{"formula": "trigonal ordered Ga0.5Al0.5N", "sg": "P3m1", "case": "Si_N (site 6 of 6), 1-in-24 replacement", "xc": "r2SCAN meta-GGA", "unit-cell parameter a [angstrom]": 3.160, "c-axis length [angstrom]": 15.64, "avg. dopant–NN distance (4 neighbors) [angstrom]": 2.206, "relative change in volume per atom [%]": 3.372}
{"formula": "Pt3TeSSe4", "sg": "Cm", "case": "Br substituting for Se (site 1 of 4), 1 in 12", "xc": "r²SCAN+D3(BJ)", "unit-cell parameter a [angstrom]": 12.35, "cell parameter along the b axis [angstrom]": 3.757, "c-axis length [angstrom]": 8.494, "avg. dopant–NN distance (3 neighbors) [angstrom]": 2.705, "relative change in volume per atom [%]": 0.938}
{"formula": "monoclinic GeSi2N4", "sg": "P2_1/m", "case": "O_N (site 3 of 4), 1-in-16 replacement", "xc": "DFT (PBEsol)", "unit-cell parameter a [angstrom]": 7.832, "cell parameter along the b axis [angstrom]": 2.959, "c-axis length [angstrom]": 7.829, "avg. dopant–NN distance (3 neighbors) [angstrom]": 1.884, "relative change in volume per atom [%]": 2.035}
{"formula": "PtSTe", "sg": "P3m1", "case": "Sb substituting for Te, 1 in 9", "xc": "DFT (PBEsol)", "unit-cell parameter a [angstrom]": 3.827, "c-axis length [angstrom]": 4.760, "avg. dopant–NN distance (3 neighbors) [angstrom]": 2.659, "relative change in volume per atom [%]": -0.281}
{"formula": "trigonal FeCoPd", "sg": "P3m1", "xc": "DFT (PBEsol)", "unit-cell parameter a [angstrom]": 2.634, "c-axis length [angstrom]": 6.178, "calculated density [g/cm3]": 9.895, "average nearest-neighbor distance [angstrom]": 2.485, "average nearest-neighbor distance around Pd (CN = 12) [angstrom]": 2.634}
{"formula": "rhombohedral ordered Hg0.5Zn0.5CO3", "sg": "R-3", "case": "Ag_Hg, 1-in-4 replacement", "xc": "DFT (PBE)", "unit-cell parameter a [angstrom]": 4.893, "c-axis length [angstrom]": 16.21, "avg. dopant–NN distance (6 neighbors) [angstrom]": 2.397, "relative change in volume per atom [%]": -0.605}
{"formula": "orthorhombic ordered Ga0.2Al0.8As", "sg": "Imm2", "xc": "DFT (PBE)", "unit-cell parameter a [angstrom]": 4.062, "cell parameter along the b axis [angstrom]": 20.30, "c-axis length [angstrom]": 5.739, "calculated density [g/cm3]": 3.875, "average nearest-neighbor distance [angstrom]": 2.484, "shortest nearest-neighbor distance [angstrom]": 2.481}
{"formula": "rhombohedral zinc silicon arsenide (ZnSiAs2)", "sg": "R3m", "case": "Ag_Zn, 1-in-7 replacement", "xc": "DFT (PBE)", "unit-cell parameter a [angstrom]": 3.999, "c-axis length [angstrom]": 19.71, "avg. dopant–NN distance (4 neighbors) [angstrom]": 2.507, "relative change in volume per atom [%]": 0.839}
{"formula": "orthorhombic ScB3N4", "sg": "Imm2", "case": "Si_B (site 4 of 4), 16.7% Si substitution", "xc": "PBE+D3(BJ)", "unit-cell parameter a [angstrom]": 2.694, "cell parameter along the b axis [angstrom]": 24.78, "c-axis length [angstrom]": 4.491, "avg. dopant–NN distance (3 neighbors) [angstrom]": 1.692, "relative change in volume per atom [%]": 0.013}
{"formula": "MoSi2C3", "sg": "Imm2", "xc": "DFT (PBEsol)", "unit-cell parameter a [angstrom]": 3.030, "cell parameter along the b axis [angstrom]": 9.591, "c-axis length [angstrom]": 4.606, "calculated density [g/cm3]": 4.667, "average nearest-neighbor distance [angstrom]": 1.904, "shortest nearest-neighbor distance [angstrom]": 1.878}
{"formula": "monoclinic ordered Zr0.5Ti0.5S2", "sg": "P2_1/m", "xc": "DFT (PBEsol)", "unit-cell parameter a [angstrom]": 6.401, "cell parameter along the b axis [angstrom]": 3.653, "c-axis length [angstrom]": 9.857}
{"formula": "rhombohedral TiAlC2", "sg": "R-3m", "xc": "DFT (PBE)", "unit-cell parameter a [angstrom]": 3.076, "c-axis length [angstrom]": 14.68, "calculated density [g/cm3]": 4.096, "average nearest-neighbor distance [angstrom]": 2.154, "shortest nearest-neighbor distance [angstrom]": 2.151}
{"formula": "wurtzite GaN", "sg": "P63mc", "xc": "DFT (PBEsol)", "unit-cell parameter a [angstrom]": 3.181, "c-axis length [angstrom]": 5.184, "lab value": "a = 3.189, c = 5.185 Å (wurtzite, 298 K)"}
{"formula": "orthorhombic SnGe5", "sg": "Imm2", "xc": "DFT (PBEsol)", "unit-cell parameter a [angstrom]": 4.116, "cell parameter along the b axis [angstrom]": 12.35, "c-axis length [angstrom]": 5.835, "calculated density [g/cm3]": 5.393, "average nearest-neighbor distance [angstrom]": 2.488, "smallest separation between two non-hydrogen atoms [angstrom]": 2.463}
{"formula": "hexagonal NbWS2Se2", "sg": "P-6m2", "xc": "r²SCAN+D3(BJ)", "unit-cell parameter a [angstrom]": 3.316, "c-axis length [angstrom]": 12.54}
{"formula": "tetragonal hafnium oxide (HfO2)", "sg": "P4_2/nmc", "case": "Ta_Hf, 1-in-8 replacement", "xc": "DFT (PBE)", "unit-cell parameter a [angstrom]": 3.591, "c-axis length [angstrom]": 5.200, "avg. dopant–NN distance (4 neighbors) [angstrom]": 2.015, "relative change in volume per atom [%]": -0.431}
{"formula": "monoclinic BeTa3Ga", "sg": "C2/m", "case": "Al_Ga, 1-in-6 replacement", "xc": "DFT (PBEsol)", "unit-cell parameter a [angstrom]": 9.464, "cell parameter along the b axis [angstrom]": 9.463, "c-axis length [angstrom]": 3.360, "avg. dopant–NN distance (9 neighbors) [angstrom]": 2.660, "relative change in volume per atom [%]": 0.181}
{"formula": "monoclinic ordered Ga1.5Al0.5BP3", "sg": "Cm", "xc": "DFT (PBE)", "unit-cell parameter a [angstrom]": 6.342, "cell parameter along the b axis [angstrom]": 11.00, "c-axis length [angstrom]": 6.374}
{"formula": "trigonal Hf2TiN3", "sg": "P-3m1", "xc": "DFT (PBE)", "unit-cell parameter a [angstrom]": 3.152, "c-axis length [angstrom]": 15.36}
{"formula": "rhombohedral ordered Sc0.4In0.4Ga0.2N", "sg": "R3m", "xc": "DFT (PBEsol)", "unit-cell parameter a [angstrom]": 3.187, "c-axis length [angstrom]": 38.71}
{"formula": "rock-salt sodium fluoride", "sg": "Fm-3m", "xc": "DFT (PBEsol)", "unit-cell parameter a [angstrom]": 4.646, "lab value": "a = 4.634 Å (villiaumite, rock salt, 298 K, X-ray diffraction)"}
{"formula": "hexagonal RbZnBr3", "sg": "P6_3/mmc", "xc": "DFT (PBEsol)", "unit-cell parameter a [angstrom]": 7.345, "c-axis length [angstrom]": 6.307, "calculated density [g/cm3]": 4.402, "average nearest-neighbor distance [angstrom]": 2.815, "shortest nearest-neighbor distance [angstrom]": 2.600}
{"formula": "rhombohedral Co3NiSi4", "sg": "R3", "xc": "DFT (PBE)", "unit-cell parameter a [angstrom]": 6.277, "c-axis length [angstrom]": 7.729}
{"formula": "ScPt3", "case": "(111) film, about 9 Å thick", "xc": "DFT (PBE)", "unit-cell parameter a [angstrom]": 5.661, "average nearest-neighbor distance [angstrom]": 2.784, "thickness between the outermost atoms [angstrom]": 6.967}
{"formula": "Al", "sg": "Fm-3m", "xc": "DFT (PBE)", "unit-cell parameter a [angstrom]": 4.042, "calculated density [g/cm3]": 2.714, "average nearest-neighbor distance [angstrom]": 2.858, "average nearest-neighbor distance around Al (CN = 12) [angstrom]": 2.858, "lab value": "a = 4.04 Å (fcc, 298 K), density 2.7 g/cm³ (fcc)"}
{"formula": "Pb2SeTe", "sg": "R-3m", "case": "Bi substituting for Pb, 1 in 14", "xc": "DFT (PBEsol)", "unit-cell parameter a [angstrom]": 4.426, "c-axis length [angstrom]": 21.78, "avg. dopant–NN distance (6 neighbors) [angstrom]": 3.072, "relative change in volume per atom [%]": -0.104}
{"formula": "monoclinic TiV7Al4C4", "sg": "Pm", "xc": "r2SCAN meta-GGA", "unit-cell parameter a [angstrom]": 5.021, "cell parameter along the b axis [angstrom]": 2.901, "c-axis length [angstrom]": 13.21, "β angle of the conventional unit cell [degrees]": 90.01}
{"formula": "InAlO3", "sg": "R32", "xc": "DFT (PBE)", "unit-cell parameter a [angstrom]": 5.234, "c-axis length [angstrom]": 13.76}
{"formula": "WMoSi4", "case": "(100) film, about 8 Å thick ({001} on the underlying tetragonal axes)", "xc": "DFT (PBE)", "unit-cell parameter a [angstrom]": 3.224, "cell parameter along the b axis [angstrom]": 6.447, "average nearest-neighbor distance [angstrom]": 2.553, "thickness between the outermost atoms [angstrom]": 6.360}
{"formula": "SbSeI", "sg": "Pnma", "case": "Te substituting for I, 12.5% Te", "xc": "PBE+D3(BJ)", "unit-cell parameter a [angstrom]": 8.623, "cell parameter along the b axis [angstrom]": 4.107, "c-axis length [angstrom]": 10.31, "avg. dopant–NN distance (2 neighbors) [angstrom]": 3.019, "relative change in volume per atom [%]": -0.923}
{"formula": "orthorhombic SnSi2Ge3", "sg": "Pmn2_1", "xc": "r2SCAN meta-GGA", "unit-cell parameter a [angstrom]": 4.059, "cell parameter along the b axis [angstrom]": 12.15, "c-axis length [angstrom]": 5.745, "calculated density [g/cm3]": 4.606, "average nearest-neighbor distance [angstrom]": 2.422, "average nearest-neighbor distance around Sn (CN = 4) [angstrom]": 2.603}
{"formula": "tetragonal TiMoN", "sg": "I4_1md", "xc": "DFT (PBEsol)", "unit-cell parameter a [angstrom]": 4.190, "c-axis length [angstrom]": 8.080, "calculated density [g/cm3]": 7.389, "average nearest-neighbor distance [angstrom]": 2.039, "shortest nearest-neighbor distance [angstrom]": 2.030}